Computed values

| crystal | system | functional | remark | result |
|---|---|---|---|---|
| Si0.5Ge0.5(100)-(2×1), with one H on each dimer atom | N atom (in C9H17N2Zr; bonded to 2 C and Zr; one of 2 alike) of the adsorbed product of the step Si-H* + ZrCp(NMe2)3 → Si-Zr(C5H5)(NMe2)2* + HNMe2, coverage 0.82 per nm² | HSE06 ΔSCF on r²SCAN+rVV10 geometries | its lab check passed, but had no case like this; one random arrangement of the alloy; the product may have lower forms | N 1s binding energy (referenced to the vacuum level of the adsorbate-free surface, calibrated to one measured line) 402.64 eV |
| TiN(111), with a full layer of NH in the places of the next N | surface N atom (bonded to 3 Ti, and to Si of the adsorbate; 0.1 Å above the adsorbate-free surface's top heavy atom) beside the adsorbed product of the step N-H* + SiH2(NEt2)2 → N-SiH2(NEt2)* + HNEt2, coverage 1.08 per nm² | r²SCAN ΔSCF on r²SCAN+rVV10 geometries | its lab check passed, but had no case like this; an idealized termination; the product may have lower forms | N 1s core-level binding energy (CLBE, Fermi-level reference, aligned to one measured peak) 396.42 eV; N 1s core-level shift with respect to the substrate line -0.79 eV; initial-state contribution to the N 1s core-level shift relative to the substrate peak -1.19 eV; final-state (screening) contribution to the N 1s binding energy shift from the substrate line 0.40 eV |
| bare (110)-oriented surface of rutile-structured TiO$_{2}$ | N atom (in NH2; bonded to 2 H, and to Ti of the surface; accepting an H bond from O) of the adsorbed product of the step NH3 → NH2* + H* (NH3 dissociates at a bond to H), adsorbate coverage of 0.87 per nm² | HSE06 ΔSCF on r²SCAN+rVV10 geometries | the product may have lower forms | N 1s binding energy (referenced to the vacuum level of the adsorbate-free surface, calibrated to one measured line) 403.60 eV |
| fluorinated monoclinic HfO2(-111), with 18.3 F per nm² | N atom (bonded to 2 C and Ta, and to Hf of the surface; N-C 1.49 Å, N-Ta 2.08 Å, N-surface Hf 2.36 Å) of intact adsorbed Ta(NMe2)5, coverage 0.76 per nm² | HSE06 ΔSCF on r²SCAN+rVV10 geometries | its lab check passed, but had no case like this; the surface is metastable, as it has a lower form; a bond of the surface opens | N 1s binding energy (referenced to the vacuum level of the adsorbate-free surface, calibrated to one measured line) 406.52 eV |
| a-SiO$_{2}$ (4.1 F/nm²) | N atom (bonded to 2 H and C, and to Si of the surface) of intact adsorbed BuNH2, adsorbate coverage of 0.69 per nm² | r²SCAN ΔSCF on r²SCAN+rVV10 geometries | its lab check passed, but had no case like this; one small patch, and a learned potential made the glass; the surface is metastable, as it has a lower form | N 1s binding energy (referenced to the vacuum level of the adsorbate-free surface, calibrated to one measured line) 407.30 eV |
| fluorinated wurtzite ZnO(10-10), with 11.9 F per nm² | N atom (bonded to 2 H and C, and to Zn of the surface; donating an H bond to F) of intact adsorbed aniline, coverage 0.75 per nm² | HSE06 ΔSCF on r²SCAN+rVV10 geometries | its lab check passed, but had no case like this; the surface is metastable, as it has a lower form; a bond of the surface opens | N 1s binding energy (referenced to the vacuum level of the adsorbate-free surface, calibrated to one measured line) 407.26 eV |
| pristine (10$\bar{1}$0) facet of β-phase Si$_{3}$N$_{4}$ | surface N atom (bonded to 3 Si; 2.0 Å below the adsorbate-free surface's top heavy atom; N-Si 1.73 to 1.75 Å) beside intact adsorbed SiMe3(NMe2), adsorbate coverage of 0.76 per nm² | HSE06 ΔSCF on r²SCAN+rVV10 geometries | its lab check passed, but had no case like this; a bond of the surface opens | N 1s binding energy (referenced to the vacuum level of the adsorbate-free surface, calibrated to one measured line) 403.02 eV; N 1s core-level shift with respect to the substrate line -0.57 eV |
| F-terminated Si(100)-(2×1) (one F per dimer atom) | N atom (in C6H18N3Ti; bonded to 2 C and Ti; one of 3 alike) of reacted Ti(NMe2)4 (split into C6H18FN3Ti (with F from the slab, with no bond to the surface) and C2H6N (on Si)), adsorbate coverage of 0.85 per nm² | r²SCAN ΔSCF on r²SCAN+rVV10 geometries | its lab check passed, but had no case like this; other products may be lower | N 1s binding energy (referenced to the vacuum level of the adsorbate-free surface, calibrated to one measured line) 403.71 eV |
| hydroxylated monoclinic ZrO2(-111), with 4.5 bridging OH per nm² | N atom (in C7H11NZr; bonded to 2 C and Zr, and to Zr of the surface) of the adsorbed product of the step O-H* + O-Zr(C5H5)(NMe2)2* → (O)2Zr(C5H5)(NMe2)* + HNMe2 (earlier: ZrCp(NMe2)3 binds at O-H and loses NMe2 as HNMe2), coverage 0.75 per nm² | HSE06 ΔSCF on r²SCAN+rVV10 geometries | its lab check passed, but had no case like this; the product may have lower forms | N 1s binding energy (referenced to the vacuum level of the adsorbate-free surface, calibrated to one measured line) 402.63 eV |
| clean AlN(10$\bar{1}$0) surface | N atom (bonded to 2 C and Hf) of intact adsorbed Hf(NEtMe)4, adsorbate coverage of 0.59 per nm² | HSE06 ΔSCF on r²SCAN+rVV10 geometries | its lab check passed, but had no case like this; partly dissociated, with a bond stretched by over 18%; at best metastable, as a reacted form is lower | N 1s binding energy (referenced to the vacuum level of the adsorbate-free surface, calibrated to one measured line) 402.98 eV; N 1s core-level shift with respect to the substrate line 1.86 eV |
| amorphous Al$_{2}$O$_{3}$ on an amorphous In$_{3}$GaZn$_{2}$O$_{8}$ substrate | added N atom (bonded to 1 H at 1.03 Å and 3 O at 1.34 to 1.39 Å; 0.9 Å into the amorphous In3GaZn2O8 from the interface) at an O vacancy with added NH (charge +6; 0.6 Å into the amorphous In3GaZn2O8 from the interface) in a stack | PBEsol ΔSCF on HSE06 geometries | atoms' shifts narrowly missed their lab check; one small model of the interface; includes a wider rearrangement of the stack; an unsure alignment; atoms move off their sites; the passivant doesn't stay bonded at the defect | N 1s core-electron binding energy (CEBE) relative to E$_{v}$ of amorphous In$_{3}$GaZn$_{2}$O$_{8}$, after one-point calibration to experiment 406.03 eV |